Cs2GeF2BrCl3 in Fmm2 by r2SCAN meta-GGA (remark: doubtful: the cell and its end members may not have kept one structure) → ΔE_mix vs. I4/mmm Cs₂GeF₂Cl₄ and I4/mmm Cs₂GeF₂Br₄ 2.243 meV per atom
Cs2GeF2Br2Cl2 in Fmmm by rMS-RPBEl (remark: doubtful: it includes the strain energy of another functional's geometry) → ΔE_mix vs. I4/mmm Cs₂GeF₂Cl₄ and I4/mmm Cs₂GeF₂Br₄ 2.256 meV per atom